compound, symmetry, case, theory, remark, E_surf [J m-2]
Ca3TaN3 (0 0 1) surface, Cmcm, 10.2 Å film, N12, doubtful: it includes the strain energy of another functional's geometry, 0.7
L21 ScNi2Al (1 1 0) surface, -, 8.5 Å film, r2SCAN+rVV10, -, 1.8